When the F–Ti pair in polar HfO$_{2}$ with F on a 3-fold site for Δμ(O) = −4.5 eV is calculated with HSE06 hybrid DFT (remark: Fermi level 2 eV below the conduction edge), the formation energy is -1.45 eV.